DFT results

Heusler Ni2MnSn, (110) slab, t_film = 4.2 Å by DFT-PBEsol -> total magnetic moment per atom 1.13 μ_B/atom